When tetragonal TiAlN2(001) [rock salt (100)] grown on orthorhombic Ag3PS4(100) is calculated with r2SCAN+rVV10 (remark: this method failed a lab check: work of separation), the work of separation (WoS) is 1.50 J/m^2.